Computed values

LAK on r2SCAN geometries predicts that an In atom (neighbours O at 2.11, 2.15, 2.17, 2.17, 2.21 and 2.34 Å; nearest metal Zn at 3.06 Å; 5.49 Å from the defect) at an O vacancy holding one H (charge 0; as H on metal; the missing O was bonded to 1 In and 3 Zn; nearest metals In at 1.6 Å, Zn at 2.2 Å, Zn at 2.3 Å, Zn at 3.0 Å and In at 3.2 Å) in amorphous InGaZnO4 (remark: not checked against measurements; a learned potential made the glass; it may ionize in a larger cell; the isotropic part lacks core polarization; this form is never the stable one in HSE06) has an isotropic ¹¹⁵In hyperfine coupling of 175 MHz, a principal ¹¹⁵In hyperfine value (smallest in size) of 171 MHz, a principal ¹¹⁵In hyperfine value (middle in size) of 171 MHz and a principal ¹¹⁵In hyperfine value (largest in size) of 184 MHz.